{"compound": "Si–O bond cleavage in the low-k organosilicate cluster model Si(OSiH3)2(CH3)–OSiH3 by OH⁻ with N(CH3)4⁺ in aqueous solution", "system": "associative mechanism, 3 additional explicit waters, preformed etchant complex at 1 mol/L", "method": "ωB97M-V/SMD//B3LYP-D4", "remark": "this method missed its lab check", "Gibbs energy of the reactant complex relative to the separated reactants (25 °C) [kJ/mol]": 31.7, "Gibbs energy of the first transition state relative to the separated reactants (Si-O forms, 25 °C) [kJ/mol]": 53.6, "Gibbs energy of the intermediate relative to the separated reactants (adduct, 25 °C) [kJ/mol]": 14.2, "Gibbs energy of the second transition state relative to the separated reactants (Si-O breaks, 25 °C) [kJ/mol]": 30.9, "Gibbs energy of the product complex relative to the separated reactants (25 °C) [kJ/mol]": -12.0}
{"compound": "cleavage of the Si–O bond in the Hf silicate model cluster Si(OH)3-OHf(OH)3 by aqueous HF", "system": "3 added explicit waters, c(etchant) = 1 mol/L, along the associative path", "method": "ωB97M-V/C-PCM//B3LYP-D4", "remark": "this method missed its lab check; includes the metal's uptake of water; the metal may hold too few waters; forms with a further bridge, which can be much lower, were left out", "Gibbs energy of the reactant complex relative to the separated reactants (25 °C) [kJ/mol]": -75.2, "Gibbs energy of the first transition state relative to the separated reactants (Si-F forms, 25 °C) [kJ/mol]": -40.0, "Gibbs energy of the first intermediate relative to the separated reactants (adduct, 25 °C) [kJ/mol]": -47.2, "Gibbs energy of the second transition state relative to the separated reactants (2 H transfers, 25 °C) [kJ/mol]": -19.7, "Gibbs energy of the second intermediate relative to the separated reactants (adduct, 25 °C) [kJ/mol]": -63.7, "Gibbs energy of the third transition state relative to the separated reactants (Si-O breaks, 25 °C) [kJ/mol]": -33.8}
{"compound": "the aqueous cleavage of the Ge-Ge bond of GeH2(GeH3)-GeH3 (a cluster model of germanium) by H2F3⁻", "system": "3 further explicit waters, etchant at 1 mol/L, direct path with no adduct", "method": "LC-ωPBE-D3(BJ)/SMD//B3LYP-D4", "remark": "this method missed its lab check", "Gibbs energy of the reactant complex relative to the separated reactants (25 °C) [kJ/mol]": 28.5, "Gibbs energy of the transition state relative to the separated reactants (Ge-F forms, Ge-Ge breaks and 3 H transfers, 25 °C) [kJ/mol]": 162.9, "Gibbs energy of the product complex relative to the separated reactants (25 °C) [kJ/mol]": 41.7}
{"compound": "aqueous cleavage of the Ti-N bond of Ti(OOH)(OH)2-NHTi(OH)3 (a cluster model of titanium nitride in peroxide) by HO2⁻ (keeping its O-O bond)", "system": "microsolvated by 3 extra waters, 1 mol/L etchant, metal binds the entering ligand first", "method": "PBE0-D3(BJ)/SMD//B3LYP-D4", "remark": "this method missed its lab check; includes the metal's uptake of water; the metal may hold too few waters; forms with a further bridge, which can be much lower, were left out", "Gibbs energy of the reactant complex relative to the separated reactants (25 °C) [kJ/mol]": -42.6, "Gibbs energy of the first intermediate relative to the separated reactants (with the bond whole and a new group other than water on the metal, 25 °C) [kJ/mol]": -29.8, "Gibbs energy of the second transition state relative to the separated reactants (2 H transfers, 25 °C) [kJ/mol]": -2.8, "Gibbs energy of the second intermediate relative to the separated reactants (with the bond whole and a new group other than water on the metal, 25 °C) [kJ/mol]": -49.6, "Gibbs energy of the third transition state relative to the separated reactants (Ti-O forms and H transfer, 25 °C) [kJ/mol]": -42.4, "Gibbs energy of the third intermediate relative to the separated reactants (with the bond whole and a new group other than water on the metal, 25 °C) [kJ/mol]": -65.7}
{"compound": "aqueous cleavage of the Ga-O bond of Ga(OH)2(H2O)-OIn(OH)2(H2O) (a cluster model of an oxide of In, Ga, Zn or Sn, such as IGZO or ITO) by F⁻", "system": "microsolvated by 3 extra waters, 1 mol/L etchant, metal binds the entering ligand first", "method": "LC-ωPBE-D3(BJ)/SMD//B3LYP-D4", "remark": "this method missed its lab check; includes the metal's uptake of water; the metal may hold too few waters; forms with a further bridge, which can be much lower, were left out", "Gibbs energy of the reactant complex relative to the separated reactants (25 °C) [kJ/mol]": -14.6, "Gibbs energy of the first transition state relative to the separated reactants (Ga-F forms, 25 °C) [kJ/mol]": 15.2, "Gibbs energy of the intermediate relative to the separated reactants (with the bond whole and a new group other than water on the metal, 25 °C) [kJ/mol]": -9.9, "Gibbs energy of the second transition state relative to the separated reactants (Ga-O breaks, 25 °C) [kJ/mol]": 7.0, "Gibbs energy of the product complex relative to the separated reactants (25 °C) [kJ/mol]": -4.5}
{"compound": "the aqueous cleavage of the B-N bond of B(OH)2-NHB(NH2)2 (a cluster model of boron nitride) by HF", "system": "3 further explicit waters, etchant at 1 mol/L, associative path", "method": "DLPNO-CCSD(T)/CBS//B3LYP-D4 plus ωB97M-V/SMD solvation", "remark": "this method missed its lab check", "Gibbs energy of the reactant complex relative to the separated reactants (25 °C) [kJ/mol]": 13.9, "Gibbs energy of the first transition state relative to the separated reactants (B-F forms, 25 °C) [kJ/mol]": 69.3, "Gibbs energy of the intermediate relative to the separated reactants (adduct, 25 °C) [kJ/mol]": -8.5, "Gibbs energy of the second transition state relative to the separated reactants (B-N breaks, 25 °C) [kJ/mol]": 15.4, "Gibbs energy of the product complex relative to the separated reactants (25 °C) [kJ/mol]": -10.3}
{"compound": "hydrolytic cleavage of the Si–N bond in water, aided by H3PO4, at a SiF-NH vertex of the otherwise H-capped Si4(NH)6 cage used to model silicon nitride", "system": "3 added explicit waters, c(etchant) = 1 mol/L, along the associative path", "method": "r²SCAN-D4/SMD//B3LYP-D4", "remark": "this method missed its lab check", "Gibbs energy of the reactant complex relative to the separated reactants (25 °C) [kJ/mol]": 9.0, "Gibbs energy of the first transition state relative to the separated reactants (Si-O forms, 25 °C) [kJ/mol]": 21.8, "Gibbs energy of the first intermediate relative to the separated reactants (adduct, 25 °C) [kJ/mol]": -10.7, "Gibbs energy of the second intermediate relative to the separated reactants (adduct, 25 °C) [kJ/mol]": -26.2, "Gibbs energy of the third intermediate relative to the separated reactants (adduct, 25 °C) [kJ/mol]": -48.1, "Gibbs energy of the fourth transition state relative to the separated reactants (Si-N breaks, 25 °C) [kJ/mol]": -43.5}
{"compound": "attack of HF2⁻, accompanied by NH4⁺, that cleaves the W–O bond of WO2(OH)-OWO2OH (a molecular model of WO3) in water", "system": "via initial addition of the incoming ligand to the metal, 1 M etchant as a preformed complex, 3 added explicit waters", "method": "ωB97M-V/SMD//B3LYP-D4", "remark": "this method missed its lab check; includes the metal's uptake of water; the metal may hold too few waters; forms with a further bridge, which can be much lower, were left out", "Gibbs energy of the reactant complex relative to the separated reactants (25 °C) [kJ/mol]": -37.7, "Gibbs energy of the first transition state relative to the separated reactants (W-F forms, 25 °C) [kJ/mol]": 6.0, "Gibbs energy of the first intermediate relative to the separated reactants (with the bond whole and a new group other than water on the metal, 25 °C) [kJ/mol]": -42.5, "Gibbs energy of the second transition state relative to the separated reactants (W-F forms and H transfer, 25 °C) [kJ/mol]": -27.6, "Gibbs energy of the second intermediate relative to the separated reactants (with the bond whole and a new group other than water on the metal, 25 °C) [kJ/mol]": -73.5, "Gibbs energy of the third transition state relative to the separated reactants (W-O breaks, 25 °C) [kJ/mol]": -24.6}